According to r2SCAN + one-dimensional multiphonon theory with HSE06 coupling, the H interstitial in baddeleyite-type HfO2 (spin state with total moment 1 μB for defect charge 0 and 0 μB for defect charge -1) (remark: one charge is never the lowest (negative U); the host also self-traps holes; from an extrapolated curve; other routes probably dominate; near or past the s-wave limit, so it only shows fast capture; depends on where the coupling is taken; such values missed their lab check badly, and real capture can be far faster) has a σp(T = 300 K) for direct multiphonon capture of a hole at a defect of charge -1 of 4.6e-14 cm².